- Cs3RbTe2 (P-4m2): PBEsol volume 55 Å³/atom
- CsRb2MgCl5 (Immm): PBEsol (remark: doubtful) hole mass (harmonic mean over directions) 3.051 m_e
- Pt2RhCu3 (P4/mmm): MACE-MPA-0 (machine-learned potential) lowest optical phonon at the zone centre (negative if imaginary) 61.11 cm⁻¹
- InGa2AlSb4 (P-42m), biaxial ε∥ = +2%, (001) plane: r²SCAN+rVV10 calculated smallest direct gap 0.209 eV
- CuCd2GaSe4 (I-4): r2SCAN (remark: without LO-TO splitting) top optical phonon 242 cm-1
- YTaN2O (Pmc21): r2SCAN volume 13 Å³/atom
- Sc2PBi (P63/mmc), biaxial ε∥ = +1%, (11-20) plane: PBEsol lowest optical phonon at the zone centre (negative if imaginary) 47.60 cm⁻¹
- Hf2WAl3 (R-3m): HSE06 elastic constant C33 291.2 GPa, elastic constant C44 121.6 GPa, Poisson's ratio (Hill average) 0.222, longitudinal speed of sound in a polycrystal 5.469 km/s, transverse speed of sound in a polycrystal 3.270 km/s, elastic Debye temperature 415.1 K
- In2As (P63/mmc): PBEsol lowest optical phonon at the zone centre (negative if imaginary) -55.58 cm⁻¹
- CsHI2 (I4/mcm): sX-LDA volume 38 Å³/atom
- Li2LaBiS4 (P2/m): PET-MAD-S 1.6+D3(BJ) (machine-learned potential) energy of formation -1.6 eV/atom
- BeCdZn2Te4 (R3m): r2SCAN volume 29 Å³/atom